First-principles data

We ran r²SCAN on N on Si's site with added H near the interface of nitrided SiO2 on Si(001) (at a depth of 7.6 Å in the Si from interface 1) (remark: one site in one model; the passivant doesn't stay bonded at the defect; not checked against measurements) and found that its passivation reaction energy (negative if exothermic) exchanging atoms with H2 molecules (Fermi level at mid-gap of Si) is -0.62 eV.